AuLiTe$_{4}$ (gold lithium telluride) (P2/c, no. 13), (010) surface plane, 13.1 Å thick
functional: PBE
valence band maximum below the vacuum level: 4.17 eV

Cd2HgZn2S5 (R3m), (11-20) surface, 8.0 Å film
functional: LDA
valence band maximum below the vacuum level: 6.10 eV

cadmoselite (cadmium selenide), (11$\bar{2}$0) surface plane, 6.4 Å thick
functional: PBE
valence band maximum below the vacuum level: 5.81 eV
lab value: CdSe (wurtzite, P63mc): ionisation energy = 6.62 eV (photothreshold)

B2CSe (R3m), sheet, 2 layers
functional: LAK
valence band maximum below the vacuum level: 4.00 eV

InGaS$_{2}$ (indium gallium sulfide) (P6$_{3}$mc, no. 186), two-dimensional crystal, number of layers: 2
functional: r2SCAN+D3(BJ)
remark: doubtful
valence band maximum below the vacuum level: 6.67 eV

CaCdAsBr (P$\bar{6}$m2, no. 187), (11$\bar{2}$0) surface plane, 4.8 Å thick
functional: HSE06
valence band maximum below the vacuum level: 5.32 eV

chalcopyrite AgGaS2 (I-42d), (110) surface, 8.2 Å film
functional: LDA
valence band maximum below the vacuum level: 6.19 eV

AlAs, (110) film, about 14 Å thick
functional: r2SCAN
valence band maximum below the vacuum level: 5.64 eV

Sb$_{4}$S$_{3}$Te$_{3}$ (Cm, no. 8), two-dimensional crystal, layer number N = 1
functional: r2SCAN+D3(BJ)-ATM
remark: doubtful
valence band maximum below the vacuum level: 5.94 eV

wurtzite MgO (P63mc), (10-10) surface, 14.3 Å film
functional: HSE06
valence band maximum below the vacuum level: 6.55 eV
lab value: MgO (Fm-3m): ionisation energy = 6.7 eV (MIES)

Cu$_{3}$BrI$_{2}$ (Imm2, no. 44), (100) surface plane, 6.3 Å thick
functional: PW91
valence band maximum below the vacuum level: 4.57 eV

yellow thallium(I) iodide, two-dimensional crystal, layer number N = 1
functional: HSE06@PBE
valence band maximum below the vacuum level: 5.69 eV
lab value: TlI (Cmcm): ionisation energy = 5.6 eV (photoelectric emission)

silica (I4$_{1}$/amd, no. 141), (100) surface plane, 3.5 Å thick
functional: PBE
valence band maximum below the vacuum level: 8.07 eV
lab value: SiO2 (amorphous): ionisation energy = 9.4 eV

GaAlAs$_{2}$ (gallium aluminum arsenide), thin (11$\bar{2}$0)-oriented layer, roughly 10 Å in thickness, a {110} face of the cubic parent, outermost arsenic substituted with phosphorus
functional: PBE
valence band maximum below the vacuum level: 5.27 eV

Pb$_{2}$SSe (P3m1, no. 156), (11$\bar{2}$0) surface plane, 10.1 Å thick
functional: PBEsol
valence band maximum below the vacuum level: 4.44 eV

α-magnesium chloride (R$\bar{3}$m, no. 166), two-dimensional crystal, layer number N = 1
functional: PBE+D3(BJ)
valence band maximum below the vacuum level: 8.23 eV

SnGeS$_{2}$, two-dimensional crystal
functional: LDA
valence band maximum below the vacuum level: 4.98 eV

Mg$_{5}$Se$_{2}$Te$_{3}$ (C2/m, no. 12), (100) surface plane, 18.3 Å thick
functional: PBE0@PBE
valence band maximum below the vacuum level: 5.99 eV

In3Ga3S3TeSe2, sheet
functional: LAK
remark: doubtful
valence band maximum below the vacuum level: 5.96 eV

Ga3PAs2 (Imm2), (010) surface, 5.9 Å film
functional: HSE06@PBE
valence band maximum below the vacuum level: 5.55 eV

rock-salt NaF (Fm-3m), (001) surface, 4.7 Å film
functional: PBEsol
valence band maximum below the vacuum level: 6.76 eV

SnSiO4 (P21/c), (010) surface, 9.1 Å film
functional: PBEsol
valence band maximum below the vacuum level: 7.81 eV

zinc-blende GaN (F-43m), (110) surface, 6.4 Å film
functional: LDA
valence band maximum below the vacuum level: 6.10 eV
lab value: GaN (P63mc): ionisation energy = 7.5 eV (p-type; sum of electron affinity and band gap)

ilmenite-type lithium niobate, (11$\bar{2}$0) surface plane, 5.2 Å thick
functional: HSE06@PBE
valence band maximum below the vacuum level: 8.30 eV